DFT results

rhombohedral Ge2N8Si3Sn (space group R-3m)
functional: PBEsol
n∞ (orientational average): 2.503

BaGaAlS4 (space group P4/nbm)
functional: PBEsol
n∞ (orientational average): 2.223
optical birefringence (extraordinary minus ordinary): 0.152

trigonal LiLuTe2 (space group P3m1)
functional: PBEsol
n∞ (orientational average): 2.769
optical birefringence (extraordinary minus ordinary): -0.528

trigonal Al2O6W (space group P-31m)
functional: PBEsol
n∞ (orientational average): 2.304
optical birefringence (extraordinary minus ordinary): 0.195

trigonal O6Pt2Zr (space group P-31m)
functional: PBEsol
n∞ (orientational average): 2.890

monoclinic Ba4Cl4ISb (space group Cm)
functional: PBEsol
n∞ (orientational average): 2.090

trigonal InN3ScY (space group P3m1)
functional: PBEsol
n∞ (orientational average): 3.066

rhombohedral NaNbO2 (space group R3m)
functional: PBEsol
n∞ (orientational average): 2.814

trigonal HfO6Pt2 (space group P-31m)
functional: PBEsol
n∞ (orientational average): 2.838

Lu2YAlO6 (space group R-3)
functional: PBEsol
n∞ (orientational average): 2.053
optical birefringence (extraordinary minus ordinary): -0.159

K2NaLiTe2 (space group P-4m2)
functional: PBEsol
n∞ (orientational average): 2.110
optical birefringence (extraordinary minus ordinary): -0.046

monoclinic aluminum orthoniobate (space group P2/c)
functional: PBEsol
n∞ (orientational average): 2.246

rhombohedral BaBrCaP (space group R-3m)
functional: PBEsol
n∞ (orientational average): 2.291
optical birefringence (extraordinary minus ordinary): -0.107

tetragonal AlCaGaS4 (space group P4/nbm)
functional: PBEsol
n∞ (orientational average): 2.390
optical birefringence (extraordinary minus ordinary): 0.225

trigonal O6PbSrTe (space group P312)
functional: PBEsol
n∞ (orientational average): 1.993

tetragonal Al2BaSe4 (space group I422)
functional: PBEsol
n∞ (orientational average): 2.355
optical birefringence (extraordinary minus ordinary): 0.152